Computed values

Ni1 Pd1 (R-3m, No. 166), Ni-site Al, 6.25% Al-doped; DFT-LDA; N(E) within ~0.4 eV of EF 1.418 states/eV per atom; spin polarization ratio near the Fermi energy -49.99 %; maximum spin magnetic moment on a single atom 0.749 μ_B
Nb4CN3 (Cmmm); DFT (PBE); N(E) within ~0.4 eV of EF 0.413 states/eV per atom
ordered Ge0.25Si0.75 (R-3m, No. 166); DFT-LDA; N(E) within ~0.4 eV of EF 0.454 states/eV per atom
Ir1 Ni2 Pt1 Si4 (Pm, No. 6); DFT (PBEsol); N(E) within ~0.4 eV of EF 0.295 states/eV per atom